Calculated properties

We ran r2SCAN with HSE06 band edges on interstitial W in HfO2 (Pca21) (remark: a lower state may be missing; spin-orbit coupling matters here, and is left out; less sure for a partly filled d or f shell; an unsure finite-size correction; the host's gap may be too narrow) and found that its (+6/+5) transition level above the valence band is 1.43 eV, its (+6/+5) transition level below the conduction band is 4.65 eV, its (+5/+4) transition level above the valence band is 1.99 eV and its (+5/+4) transition level below the conduction band is 4.09 eV.
When atomic Mo incorporated interstitially in silicon-rich a-SiN:H ([H] = 13 at.%) (charge 0, mean over cells) is calculated with HSE06 on r2SCAN geometries (remark: not checked against measurements; the glass is a bond-switching model; a lower path may be missing), the barrier to diffuse 10 Å from its lowest-energy site is 4.13 eV.
We ran HSE06 hybrid DFT on interstitial O near the interface of a-SiO2 on a-InGaZnO4 (interface model 2) (1.1 Å into the amorphous InGaZnO4 from interface 2, bonded to 2 In + 1 Zn at charge +2, bonded to 2 In + 1 Zn at charge -2) (remark: one site in one model; the glass itself may hold the carrier; the defect moves or rebonds away from this site; this method missed its lab check) and found that its (+2/+1) charge transition level above the VBM of amorphous InGaZnO4 is 0.43 eV, its (+2/+1) charge transition level below the CBM of amorphous InGaZnO4 is 2.19 eV, its (+2/+1) charge transition level above the VBM of amorphous SiO2 is 1.16 eV and its (+2/+1) charge transition level below the CBM of amorphous SiO2 is 6.31 eV.
When substitutional N in Si-I (neutral, 1 unpaired electron, N relaxed off the site) is calculated with r2SCAN + T-matrix and Boltzmann transport (remark: this method missed its lab check; leaves out scattering by the defect's spin or reorientation), the critical defect density nc for a 10% loss of lattice thermal conductivity (LTC) at 300 K is 8.1e+18 per cm³ and the critical defect density nc for a 50% loss of lattice thermal conductivity (LTC) at 300 K is 1.2e+20 per cm³.
We ran r2SCAN+rVV10 on C2H4 adsorption complex on hydroxylated wz-ZnO(10-10) (3.0 terminal OH/nm², 3.0 bridging OH/nm², 3.0 H2O/nm²) (coverage 0.75 per nm², intact) and found that its shortest nonbonded C···H distance between adsorbate C and surface H is 2.56 Å, its largest C-C bond length change upon adsorption is 0.002 Å and its maximum change in C–H bond length upon adsorption is 0.002 Å.
When an O atom (bonded to 2 In, 1 Ga and 1 Zn; 3.43 Å from the defect) at interstitial H (charge -1; as a hydroxyl; nearest metals In at 2.5 Å, In at 2.5 Å, In at 2.8 Å, Zn at 2.8 Å and In at 3.0 Å) in amorphous phase of InGaZnO4 (270 K/ps quench) is calculated with HSE06 on r2SCAN geometries (remark: such values missed their lab check; a learned potential made the glass; metals trap two of the electrons, and in HSE06 such forms are almost never as stable as charge +1), the nuclear quadrupole coupling constant C_Q of ¹⁷O is -3.23 MHz.
When the reaction O-H* + MoO2Cl2 → O-MoO2Cl* + HCl at a full inhibitor layer of bis(dimethylamino)dimethylsilane (bound by SiMe2(NMe2)2 + H* → SiC4H12N* + C2H7N; 3.1 per nm²) on amorphous Ta2O5 with 4.7 OH per nm² (1.27 nm² cell) is calculated with optB88-vdW//r2SCAN+rVV10 (remark: not checked against measurements; one patch of a glass that a learned potential made; the separated products may be too high; the slab has a lower form), the energy of the separated products relative to the separated reactants is 0.41 eV.
When P21/c HfO2 with 3.12% of the cations replaced by Mg, charge-balanced by O vacancies at 1.56% site concentration (clamped to the polar phase's (111) plane at +3% biaxial strain, in its own lowest orientation, one quasi-random Hf31MgO63 cell) is calculated with r2SCAN+rVV10, the Z*(Mg), mean is 2.29 e, the Z*(Hf), mean is 5.12 e and the Z*(O), mean is -2.55 e.
We ran ωB97M-V//ωB97X-D3(BJ) on the gas-phase dissociative ionization e⁻ + ZnMe(NC4H8) → ZnMe⁺ + NC4H8 + 2 e⁻ (ligand: pyrrolidino) (remark: not checked against measurements) and found that its thermochemical reaction threshold ΔE(0 K) is 10.17 eV.
We ran optB88-vdW//rev-vdW-DF2 on the dissociation of adsorbed CH3NCH2 into adsorbed CH3NCH and H on Mo(110) (remark: the same calculation in rev-vdW-DF2 missed its lab check) and found that its reaction barrier measured from the adsorbed reactant is 0.38 eV and its saddle-point energy with respect to the gaseous reactant is -2.21 eV.
When the dissociation of adsorbed SiH3F into adsorbed SiH3 and F on the Ni/Si-terminated NiSi(111) surface is calculated with harmonic transition-state theory on RPBE//rev-vdW-DF2, the log10 of the reverse rate constant in s⁻¹ at 300 °C, per site at unit coverages is -5.4 and the log10 of the reactive sticking probability at 300 °C is -11.5.
When a surface N atom (bonded to 2 H and Si, and to Ti of the adsorbate; donating 2 H bonds to N; 0.8 Å below the adsorbate-free surface's top heavy atom) beside intact adsorbed Ti(NMe2)4 on amorphous Si3N4 with 4.3 NH2 and 4.3 NH per nm² (coverage 0.86 per nm²) is calculated with HSE06 ΔSCF on r2SCAN+rVV10 geometries (remark: its lab check passed, but had no case like this; one small patch, and a learned potential made the glass; the surface is metastable, as it has a lower form; partly dissociated, with a bond stretched by over 18%; a bond of the surface opens), the N 1s BE (vs. E_vac of the adsorbate-free surface, one-point calibration to experiment) is 402.53 eV and the N 1s chemical shift referenced to the substrate's own N 1s line is 1.45 eV.
When the aqueous cleavage of the Ga-O bond of Ga(OH)2(H2O)-OSn(OH)3 (a cluster model of an oxide of In, Ga, Zn or Sn, such as IGZO or ITO) by H3PO4 (3 further explicit waters, etchant at 1 mol/L, a path on which the metal first binds the new group) is calculated with r2SCAN-D4/SMD//B3LYP-D4 (remark: this method missed its lab check; no saddle was found, so a constrained structure stands in for it; includes the metal's uptake of water; the metal may hold too few waters; forms with a further bridge, which can be much lower, were left out), the relative free energy of TS2 at 25 °C (Ga-O cleavage, separated reactants taken as zero) is -64.2 kJ mol⁻¹.
When a lone sodium (Na) atom on free-standing pristine monolayer h-BN, lattice stretched 4% in both in-plane directions (where it lands, in a periodic sheet of 72 atoms) is calculated with HSE06+rVV10 on r2SCAN+rVV10 geometries, the energy of the highest occupied state referenced to the atom-side vacuum level is -3.19 eV and the lowest unoccupied level relative to vacuum on the atom side is -1.85 eV.
When the initial uptake of tetrakis(ethylmethylamido)hafnium after the inhibitor 3-hexyne (100 Pa; a layer with a one-molecule gap in each cell wherever it stays) on clean tungsten (110) versus OH-terminated amorphous SiO2 (4.1 OH/nm²) (precursor at 10 Pa) is calculated with transition-state theory on optB88-vdW//r2SCAN+rVV10 (no better than guessing on published processes) (remark: r2SCAN+rVV10 missed its lab check on sticking probabilities; first steps on ideal surfaces, not a film's selectivity; one patch of a glass that a learned potential made; the slab has a lower form; this approach missed its lab check on selectivity; uptake on SiO2 may be too high; uptake on W(110) is rough), the log10 of the uptake rate ratio of W(110) to SiO2 at 150 °C is -6.1, the log10 of the uptake rate ratio of W(110) to SiO2 at 250 °C is -7.1 and the log10 of the uptake rate ratio of W(110) to SiO2 at 350 °C is -7.7.
When the rutile phase of TiO2 ((101) film strained 50% of the way to the lattice of RhO2, space group P21/c) is calculated with GGA-PBEsol (remark: not checked against measurements), the ω_min of the optical phonons at Γ (24-atom cell, nonanalytic term excluded) is 26 cm-1 and the max. optical phonon freq. at Γ (24-atom cell, no NAC) is 806 cm-1.
We ran r2SCAN+rVV10 on Y-doped wurtzite Al0.67Sc0.33N with Y on 8.33% of cation sites ((0001) film at -3% biaxial strain, one quasi-random Al28Sc16Y4N48 cell) and found that its effective CN of Al is 4.0, its mean bond distance of Al to its bonded neighbours is 1.895 Å, its effective CN of Sc is 4.0, its mean bond distance of Sc to its bonded neighbours is 2.064 Å, its effective CN of Y is 4.0 and its mean bond distance of Y to its bonded neighbours is 2.191 Å.
We ran LAK on r2SCAN geometries on InGaZnO4 (space group R3m) doped with 1.4×10²¹ cm⁻³ H on 2.78% of the O sites (crystal with Ga and Zn in separate layers, periodic array of neutral dopants, site beside 1 Ga and 3 Zn, at the undoped r2SCAN lattice, site symmetry m, no spin-orbit coupling) (remark: the same calculation in HSE06 missed its lab check) and found that its m*_opt ∥ c (undoped host, rigid bands, same n) is 0.518 m₀ and its optical effective mass perpendicular to the c axis (undoped host, rigid bands, same electron concentration) is 0.444 m₀.
When the reaction HCO* → CH* + O* on Rh(211) is calculated with RPBE//rev-vdW-DF2, the reaction barrier measured from the adsorbed reactant is 0.70 eV.
When an O atom (bonded to 3 Ga at 1.83 to 2.06 Å) in amorphous In-Ga-O with In:Ga = 1:5 (defect-free, quenched sample 2) is calculated with r2SCAN with semicore states (remark: such values missed their lab check; a learned potential made the glass), the nuclear quadrupole coupling constant C_Q of ¹⁷O is 5.67 MHz.
We ran r2SCAN+rVV10 on rev-vdW-DF2 geometries on Ca single atom on defective free-standing 1H-TaS2 monolayer with one missing Ta atom (remark: this method missed its lab check; noisy, as this method makes the sheet falsely magnetic) and found that its E_sheet + E_free atom − E_sheet+atom at the most stable site is 6.54 eV, its ETS − E_free atom for penetration through the sheet is -5.40 eV, its most favourable site energy, adatom on the perfect sheet taken as zero is -1.55 eV and its relative energy of the pass-through transition state (zero: adatom on pristine sheet) is -0.41 eV.
When a Ga dangling bond (backed by three N) with added Cl near the interface of SiO2 on the polar faces of GaN (0.7 Å into the GaN from interface 1, the Ga face, (0001), of GaN against SiO2) is calculated with TASK (remark: one site in one model; one charge is only metastable; a lower structure may be missing; the passivant also bonds to other atoms; the same calculation in HSE06 missed its lab check), the energy of the +1/0 transition level relative to the valence-band edge of GaN is -0.60 eV.
We ran rev-vdW-DF2 on Au_Mo in free-standing monolayer 2H-MoSe2 (remark: not checked against measurements) and found that its E_form (neutral, vs. fcc Au and bcc Mo) is 5.53 eV.
When the gas-phase reaction Nb(OEt)5 → Nb(OH)(OEt)4 + C2H4 is calculated with transition-state theory on PBE0-D3(BJ) (remark: not checked against measurements), the log10 k∞ (s⁻¹) at 200 °C is -14.9, the log10 k∞ (s⁻¹) at 300 °C is -9.8 and the log10 k∞ (s⁻¹) at 400 °C is -6.2.